Calculated properties

| compound | space group | case | theory | γ_surf [J/m^2] |
|---|---|---|---|---|
| TaMo | P4/nmm | (100) surface, 8.0 Å film | EAM (force field) | 2.49 |